orthorhombic ordered In0.6Ga0.4As0.6Sb0.4 in Imm2, (010) facet, thickness t = 6.5 Å; r²SCAN; EA: 4.6 eV